First-principles data

[HSE06] Ca2 O6 Pd1 Sc1 (P21/c, monoclinic): maximum absolute site-projected moment within Pd spheres = 0.32 μ_B, maximum absolute site-projected moment within O spheres = 0.14 μ_B
[HSE06] In1 Ni2 O6 Ta1 (R3, rhombohedral): maximum absolute site-projected moment within Ni spheres = 1.70 μ_B